We ran optB88-vdW on C15 HfZn2 (Fd-3m) and found that its total magnetic moment per atom is 0.23 μB/atom.